RPBE run on Rh2Si (Pnma), Co2Si-type structure, axes b < a < c, in shear on (010) along [001], other stresses relaxed finished: shear component of the Cauchy stress at an imposed shear strain of 17.5% = 8.47 GPa, shear component of the Cauchy stress at an imposed shear strain of 21% = 8.81 GPa, shear component of the Cauchy stress at an imposed shear strain of 24.5% = 8.98 GPa
PBEsol run on cubic BAs (No. 216), shear plane (111), shear direction [11-2], constant isotropic confining pressure 8 GPa, all other stresses relaxed, stress and strain zeroed after pressurization finished: shear component of the Cauchy stress at an imposed shear strain of 1.4% = 1.68 GPa, shear component of the Cauchy stress at an imposed shear strain of 3.5% = 4.07 GPa, shear component of the Cauchy stress at an imposed shear strain of 7% = 7.70 GPa, shear component of the Cauchy stress at an imposed shear strain of 10.5% = 10.7 GPa, shear component of the Cauchy stress at an imposed shear strain of 14% = 12.8 GPa, shear component of the Cauchy stress at an imposed shear strain of 17.5% = 14.5 GPa
PBEsol run on AlN (No. 186), ordered substitutional alloy with B occupying 1/2 of the Al sites, wurtzite structure, neutral AlBN2 supercell, space group Cm, B occupying complete (0001) planes, sheared on (10-10) along [-12-10], all other stress components relaxed (remark: the cell distorts with no load, and only one orientation of that was followed; B has broken a bond, so the cell is no longer wurtzite) finished: shear component of the Cauchy stress at an imposed shear strain of 15.8% = 6.00 GPa, shear component of the Cauchy stress at an imposed shear strain of 17.5% = 5.64 GPa
PBEsol run on cubic Pt (No. 225), shear plane (110), shear direction [1-10], remaining stresses zero (remark: sensitive to the electronic smearing; past the first instability in r2SCAN) finished: shear component of the Cauchy stress at an imposed shear strain of 7% = 3.19 GPa, shear component of the Cauchy stress at an imposed shear strain of 10.5% = 3.99 GPa, shear component of the Cauchy stress at an imposed shear strain of 14% = 4.37 GPa, shear component of the Cauchy stress at an imposed shear strain of 17.5% = 4.63 GPa, shear component of the Cauchy stress at an imposed shear strain of 21% = 4.80 GPa, shear component of the Cauchy stress at an imposed shear strain of 22.8% = 4.70 GPa
RPBE run on trigonal Ni2Al3 (No. 164), D5_13, shear on the (11-20) plane in the [0001] direction, remaining stresses relaxed to zero (remark: the indices depend on the axes' setting, which may be turned 180° about c from the usual one) finished: shear component of the Cauchy stress at an imposed shear strain of 19.2% = 11.6 GPa, shear component of the Cauchy stress at an imposed shear strain of 20.1% = 11.4 GPa, shear component of the Cauchy stress at an imposed shear strain of 21% = 9.41 GPa
PBEsol run on cubic BeSe (No. 216), shear plane (111), shear direction [11-2], remaining stresses zero finished: shear component of the Cauchy stress at an imposed shear strain of 42% = 8.58 GPa, shear component of the Cauchy stress at an imposed shear strain of 45.5% = 8.75 GPa, shear component of the Cauchy stress at an imposed shear strain of 49% = 8.78 GPa, shear component of the Cauchy stress at an imposed shear strain of 50.7% = 8.72 GPa
PBEsol run on cubic NiSi2 (No. 225), fluorite phase, (111)[11-2] shear deformation with the remaining strain components free to relax finished: shear component of the Cauchy stress at an imposed shear strain of 1.4% = 0.47 GPa, shear component of the Cauchy stress at an imposed shear strain of 3.5% = 1.20 GPa, shear component of the Cauchy stress at an imposed shear strain of 7% = 2.53 GPa, shear component of the Cauchy stress at an imposed shear strain of 10.5% = 3.95 GPa, shear component of the Cauchy stress at an imposed shear strain of 14% = 5.90 GPa, shear component of the Cauchy stress at an imposed shear strain of 17.5% = 8.59 GPa
PBEsol run on rhombohedral PtCoO2 (No. 166), delafossite structure, in shear on (0001) along [0-110], other stresses relaxed finished: shear component of the Cauchy stress at an imposed shear strain of 21% = 19.2 GPa, shear component of the Cauchy stress at an imposed shear strain of 24.5% = 22.9 GPa, shear component of the Cauchy stress at an imposed shear strain of 28% = 26.6 GPa, shear component of the Cauchy stress at an imposed shear strain of 31.5% = 29.9 GPa, shear component of the Cauchy stress at an imposed shear strain of 35% = 32.0 GPa, shear component of the Cauchy stress at an imposed shear strain of 36.8% = 31.7 GPa
PBEsol run on orthorhombic PdSi (No. 62), MnP-type, b < a < c, (001)[010] shear, all other stress components relaxed (remark: the structure may change to another form before the highest stress; past the first instability in r2SCAN) finished: shear component of the Cauchy stress at an imposed shear strain of 17.5% = 7.18 GPa, shear component of the Cauchy stress at an imposed shear strain of 19.2% = 7.28 GPa, shear component of the Cauchy stress at an imposed shear strain of 21% = 7.63 GPa, shear component of the Cauchy stress at an imposed shear strain of 24.5% = 8.51 GPa, shear component of the Cauchy stress at an imposed shear strain of 26.2% = 8.78 GPa, shear component of the Cauchy stress at an imposed shear strain of 28% = 8.71 GPa
PBEsol run on tetragonal TaAl3 (No. 139), D0₂₂ structure, P = 8 GPa held constant, shear system (001)[010], other stresses relaxed, stress and strain taken relative to the state at pressure finished: shear component of the Cauchy stress at an imposed shear strain of 21% = 20.1 GPa
r²SCAN run on cubic InAs (No. 216), shear plane (001), shear direction [100], remaining stresses zero (remark: past the peak, where the crystal may have given way) finished: shear component of the Cauchy stress at an imposed shear strain of 31.5% = 2.59 GPa
RPBE run on cubic GaSb (No. 216), shear plane (111), shear direction [11-2], remaining stresses zero finished: shear component of the Cauchy stress at an imposed shear strain of 1.4% = 0.32 GPa, shear component of the Cauchy stress at an imposed shear strain of 3.5% = 0.79 GPa, shear component of the Cauchy stress at an imposed shear strain of 7% = 1.48 GPa, shear component of the Cauchy stress at an imposed shear strain of 10.5% = 2.07 GPa, shear component of the Cauchy stress at an imposed shear strain of 14% = 2.55 GPa, shear component of the Cauchy stress at an imposed shear strain of 17.5% = 2.95 GPa
PBEsol run on cubic LiF (No. 225), shear plane (111), shear direction [11-2], remaining stresses zero finished: shear component of the Cauchy stress at an imposed shear strain of 1.4% = 0.66 GPa, shear component of the Cauchy stress at an imposed shear strain of 3.5% = 1.65 GPa, shear component of the Cauchy stress at an imposed shear strain of 7% = 3.30 GPa, shear component of the Cauchy stress at an imposed shear strain of 10.5% = 4.87 GPa, shear component of the Cauchy stress at an imposed shear strain of 14% = 6.29 GPa, shear component of the Cauchy stress at an imposed shear strain of 17.5% = 7.53 GPa
r²SCAN run on hexagonal TiSi2 (No. 180), C40 phase, pure shear stress on the (0001) plane in the [01-10] direction finished: shear component of the Cauchy stress at an imposed shear strain of 21% = 14.1 GPa, shear component of the Cauchy stress at an imposed shear strain of 23.5% = 15.0 GPa, shear component of the Cauchy stress at an imposed shear strain of 24.5% = 15.0 GPa, shear component of the Cauchy stress at an imposed shear strain of 25.4% = 14.6 GPa, shear component of the Cauchy stress at an imposed shear strain of 26.2% = 14.0 GPa, shear component of the Cauchy stress at an imposed shear strain of 28% = 13.9 GPa
PBEsol run on hexagonal NbSi2 (No. 180), C40 phase, pure shear stress on the (0001) plane in the [-12-10] direction finished: shear component of the Cauchy stress at an imposed shear strain of 21% = 22.0 GPa, shear component of the Cauchy stress at an imposed shear strain of 21.9% = 21.8 GPa, shear component of the Cauchy stress at an imposed shear strain of 22.8% = 9.72 GPa, shear component of the Cauchy stress at an imposed shear strain of 24.5% = 7.33 GPa
r²SCAN run on tetragonal SnO2 (No. 136), rutile-type structure, shear on (110) along [001], other stresses relaxed finished: shear component of the Cauchy stress at an imposed shear strain of 1.4% = 1.39 GPa, shear component of the Cauchy stress at an imposed shear strain of 3.5% = 3.47 GPa, shear component of the Cauchy stress at an imposed shear strain of 7% = 6.87 GPa, shear component of the Cauchy stress at an imposed shear strain of 10.5% = 10.1 GPa, shear component of the Cauchy stress at an imposed shear strain of 14% = 13.2 GPa, shear component of the Cauchy stress at an imposed shear strain of 17.5% = 15.9 GPa
PBEsol run on cubic PtAl2 (No. 225), fluorite phase, (001)[110] shear deformation with the remaining strain components free to relax (remark: past the first instability in r2SCAN) finished: shear component of the Cauchy stress at an imposed shear strain of 31.5% = 8.87 GPa, shear component of the Cauchy stress at an imposed shear strain of 33.2% = 9.31 GPa
PBEsol run on hexagonal SiC (No. 186), polytype 6H, shear plane (0001), shear direction [1-100], other σij = 0 finished: shear component of the Cauchy stress at an imposed shear strain of 21% = 26.3 GPa, shear component of the Cauchy stress at an imposed shear strain of 24.5% = 27.4 GPa, shear component of the Cauchy stress at an imposed shear strain of 25.4% = 27.3 GPa
RPBE run on cubic CdS (No. 216), shear plane (111), shear direction [1-10], remaining stresses zero finished: shear component of the Cauchy stress at an imposed shear strain of 42% = 2.58 GPa
optB88-vdW run on WS2 (P63/mmc), 2H polytype, in shear on (0001) along [2-1-10], other stresses relaxed finished: shear component of the Cauchy stress at an imposed shear strain of 7.9% = 0.55 GPa, shear component of the Cauchy stress at an imposed shear strain of 8.8% = 0.52 GPa, shear component of the Cauchy stress at an imposed shear strain of 10.5% = 0.43 GPa
r²SCAN run on GaAs (No. 216), ordered substitutional alloy with Mn occupying 1/8 of the Ga sites, cell formula Ga7MnAs8, SG F-43m, charge 0, shear plane (111), shear direction [11-2], other σij = 0 finished: shear component of the Cauchy stress at an imposed shear strain of 35.9% = 5.37 GPa, shear component of the Cauchy stress at an imposed shear strain of 36.8% = 5.21 GPa, shear component of the Cauchy stress at an imposed shear strain of 38.5% = 5.09 GPa
r²SCAN run on ZnS (P63mc), wurtzite structure, in shear on (0001) along [1-100], other stresses relaxed finished: shear component of the Cauchy stress at an imposed shear strain of 21% = 5.12 GPa, shear component of the Cauchy stress at an imposed shear strain of 24.5% = 5.55 GPa, shear component of the Cauchy stress at an imposed shear strain of 28% = 5.82 GPa, shear component of the Cauchy stress at an imposed shear strain of 30.2% = 5.91 GPa, shear component of the Cauchy stress at an imposed shear strain of 31.5% = 5.86 GPa, shear component of the Cauchy stress at an imposed shear strain of 33.2% = 5.75 GPa
r²SCAN run on cubic ScN (No. 225), shear plane (110), shear direction [1-10], remaining stresses zero (remark: past the first instability in r2SCAN) finished: shear component of the Cauchy stress at an imposed shear strain of 28% = 23.1 GPa, shear component of the Cauchy stress at an imposed shear strain of 31.5% = 22.6 GPa, shear component of the Cauchy stress at an imposed shear strain of 35% = 21.9 GPa
PBEsol run on hexagonal Be (No. 194), shear plane (10-10), shear direction [-12-10], remaining stresses zero finished: shear component of the Cauchy stress at an imposed shear strain of 15.3% = 14.2 GPa, shear component of the Cauchy stress at an imposed shear strain of 17.5% = 13.7 GPa, shear component of the Cauchy stress at an imposed shear strain of 21% = 1.04 GPa